Calculated properties

InBiSb2Te6 (Cm) / PBE+D3(BJ) / formation energy -0.18 eV per atom
zirconium titanate (Pmn21), (100) surface plane, film thickness 5.9 Å / PBE+U (remark: doubtful: it includes the strain energy of another functional's geometry) / surface energy 0.38 J/m²
CdMg3, film with its surfaces parallel to the (111) planes, t ≈ 8 Å, outermost Cd atoms replaced with Ag / LDA / work function 3.99 eV
InBPAs (P3m1), (11-20) surface, 5.6 Å film / PBEsol+D3(BJ) (remark: doubtful: it includes the strain energy of another functional's geometry) / surface energy 0.74 J/m²
TiNiGe (Pnma), (100) surface, 12.2 Å film / PBE / calculated band gap 0.00 eV
Al5SbP2As2 (P1) / PBEsol / volume 23.0 Å³ per atom
LiAg3O2 (Ibam), neutral Li-on-Ag antisite (8-fold site), 24-atom cell, from the pure elements / PBEsol+D3 (remark: doubtful: it includes the strain energy of another functional's geometry) / formation energy -2.06 eV
sodium metaniobate (R3c), point defect N_O, 16.7% N doping / optB86b-vdW / net spin moment of the cell 1 μB / largest spin moment on one atom 0.495 μB
HfSnO4 (Pmma) / PBEsol / hole mass (harmonic mean over directions) 4.114 m_e
WOS (Cmmm) / PBEsol / lattice constant a 6.915 Å / lattice constant b 8.407 Å / lattice constant c 2.916 Å / density 9.085 g/cm³ / mean distance to the nearest neighbour 2.119 Å / shortest distance between two atoms 1.992 Å
hcp elemental lithium (P63/mmc), (0001) surface plane, film thickness 10.2 Å / RPBE / surface energy 0.55 J/m²
NbZr2CN2 (Imm2), point defect O_N (site 1 of 2), 25% O doping / r2SCAN / lattice constant a 3.226 Å / lattice constant b 4.610 Å / lattice constant c 9.673 Å / mean distance from the doped site to its 6 nearest neighbours 2.390 Å / change in volume per atom 0.695 %
Ta2NbSi6 (C222), (001) surface, 6.6 Å film / PBE / work function 4.19 eV
PtS2 (P-3m1), sheet, 1 layer / PBE+D3(BJ) / mean distance to the nearest neighbour 2.393 Å / height between the outermost atoms 2.492 Å / lattice constant a 3.539 Å
AgZr (R-3m), point defect Hf_Zr, 1 in every 16 substituted / PBEsol / density of states within about 0.4 eV of the Fermi level 0.912 states/eV per atom
γ-indium(II) selenide (R3m), 2D slab, 3-layer / HSE06 / calculated smallest direct gap 1.532 eV [observed: bulk InSe (rhombohedral, R3m): smallest direct gap 1.35 eV]
La4O2Se3S (Pmc21) / PBEsol / mean electron effective mass 0.56 electron masses
zirconium(IV) oxide (P42/nmc), (100) surface plane, film thickness 9.0 Å / PBE / calculated smallest direct gap 3.080 eV [observed: ZrO2 (tetragonal, P42/nmc): smallest direct gap 5.87 eV (film, nanostructure, 5 nm layers in Al2O3 nanolaminate, Al2O3 absorption subtracted, optical transmission and reflection)]
manganese monophosphide (Pnma) / PET-OMat-S (machine-learned potential) / formation energy -0.66 eV per atom [observed: formation enthalpy -0.499 eV/atom (298 K)]
ReMoS3Se (P3m1), neutral point defect Mo_Re, 24-atom simulation cell, with respect to the elemental phases / optB88-vdW (remark: doubtful: it includes the strain energy of another functional's geometry) / formation energy -2.13 eV
Sb4Se3Te3 (C2/m) / PBEsol / lowest optical phonon at the zone centre (negative if imaginary) 40.56 cm⁻¹
W3NbS4Se4 (Pm), neutral point defect Se_W (next to 2 S and 4 Se), 24 atoms per supercell / PBE+rVV10L / density of states within about 0.4 eV of the Fermi level 0.400 states/eV per atom
WMoS2Se2 (Cm) / PET-OMat-S+D3(BJ) (machine-learned potential) / volume 18.7 Å³ per atom
PdNiSi2 (Pmn21), (100) surface, 10.2 Å film / PBEsol / density of states within about 0.2 eV of the Fermi level 0.380 states/eV per atom